At the HSE06 ΔSCF on r²SCAN+rVV10 geometries level, a Hf atom (in C9H24HfN3; bonded to 3 N, and to 3 O of the surface) of the adsorbed product of the step O-H* + Hf(NEtMe)4 → O-Hf(NEtMe)3* + HNEtMe on hydroxylated monoclinic HfO₂ (001) facet with 7.6 μ-OH groups per nm² (surface coverage 0.95 nm⁻²) (remark: its lab check passed, but had no case like this; the product may have lower forms; less sure for a transition metal in a compound) shows a binding energy offset of the hafnium 4f7/2 photoemission peak from the substrate's own peak of -0.75 eV.
At the optB88-vdW//r²SCAN+rVV10 level, the reaction O-H* + SiMe2(NMe2)2 → O-SiMe2(NMe2)* + HNMe2 (SiMe2(NMe2)2 = bis(dimethylamino)dimethylsilane) on disordered RuO₂/Ru(0001) with 3.8 OH nm⁻², a stand-in for ruthenium's native oxide (in-plane cell area 1.57 nm²) (remark: not checked against measurements; its electronic state is in doubt; one patch of a glass that a learned potential made; the gaseous product is hardly bound there) shows a ΔEr for forming the adsorbed products from the non-interacting reactants of -1.18 eV.